Simulation summary

Compound  Space group  Functional  Electron DOS effective mass [m_0]  Effective DOS Nc (T = 300 K) [per cm³]  Separation between the lowest conduction band and the next one of the same spin [eV]  Effective hole mass [m_0]  Hole DOS effective mass [m_0]  Nv at 300 K [per cm³]
K5CoO2S  No. 123  r2SCAN+rVV10  1.5  4.6e+19  0.00  26  12  1.1e+21